DFT results

LAK on r²SCAN geometries predicts that an O atom (neighbours Zn at 1.92 Å (which has 3 O), Ga at 1.92 Å (4 O), Zn at 1.99 Å (4 O); 2.44 Å from the defect) at an O vacancy holding one H (charge +1; as H on metal; the missing O was bonded to 2 Ga and 1 Zn; nearest metals Ga at 1.8 Å, Ga at 2.1 Å, Zn at 2.7 Å, In at 3.6 Å and In at 3.9 Å) in a-InGaZnO₄ at a low density of 5.24 g/cm³ (remark: such values missed their lab check; a learned potential made the glass) has a quadrupole coupling C_Q of ¹⁷O of 3.41 MHz and a field-gradient asymmetry η of 0.28.